compound, symmetry, case, method, result
Ge₂Te₃, R-3m, -, DFT-PBEsol, density of states within about 0.2 eV of the Fermi level 0.543 states/eV per atom
Zr₂Ni₂Sn(100), P4₂/mnm, 7.0 Å thin film, r2SCAN+rVV10, density of states within about 0.2 eV of the Fermi level 0.794 states/eV per atom
Fe₃CoPt₄(110), P4/mmm, 3.8 Å thin film, WC, density of states within about 0.2 eV of the Fermi level 1.129 states/eV per atom; spin polarisation near the Fermi level -70.90 %; largest spin moment on one atom 3.299 μB
ScZrGe, P4/nmm, "(001) surface, 22.5 Å film", DFT (LDA), density of states within about 0.2 eV of the Fermi level 0.750 states/eV per atom
La₂SbTe₃(100), P4/nmm, 11.1 Å thin film, DFT-PBEsol, density of states within about 0.2 eV of the Fermi level 0.455 states/eV per atom
Mo₂IrCo(110), P4/mmm, 7.6 Å thin film, DFT-PBEsol, density of states within about 0.2 eV of the Fermi level 1.078 states/eV per atom
ScIrAl₂(001), Cmcm, 10.5 Å thin film, DFT-HSE06, density of states within about 0.2 eV of the Fermi level 0.405 states/eV per atom
Ag₈Cu, -, "(001)-oriented slab, film thickness ~11 Å, {311}-oriented with respect to the parent cubic axes", DFT-r2SCAN, density of states within about 0.2 eV of the Fermi level 0.281 states/eV per atom